Formula & Symmetry & Functional & Atomic volume [Å³/atom] \\
\hline
Lu$_{2}$O$_{2}$Se (lutetium oxyselenide) & #194 & r²SCAN & 16.2 \\
Pb$_{2}$Pa$_{2}$S$_{7}$ & #44 & r²SCAN & 23.2 \\
NbNi$_{6}$In & #123 & r²SCAN & 12.3 \\
C$_{11}$H$_{23}$FeN$_{2}$SSi$_{2}$ & #2 & r²SCAN+rVV10 & 9.7 \\